Q: What does r2SCAN give for ordered CaGe₀.₅Si₀.₅ [#38]?
A: The interband ε2 (3 eV) is 13 and the interband ε2 (5 eV) is 7.2.

Task: estimate the r2SCAN+rVV10 result for SnSbTe₄ [#12].
Answer: interband ε2 (0.5 eV) 54, interband ε2 (0.75 eV) 56, interband ε2 (1 eV) 36, interband ε2 (1.25 eV) 32, interband ε2 (1.5 eV) 20 and interband ε2 (2 eV) 13

Q: What does r2SCAN give for Li₅In₄ [#164]?
A: The interband ε2 (0.5 eV) is 23, the interband ε2 (0.75 eV) is 9.0, the interband ε2 (1 eV) is 9.0, the interband ε2 (1.25 eV) is 20, the interband ε2 (1.5 eV) is 17 and the interband ε2 (2 eV) is 27.

Task: estimate the r2SCAN result for Mg8Rh [I4/mmm].
Answer: interband ε2 (3 eV) 8.3 and interband ε2 (5 eV) 1.7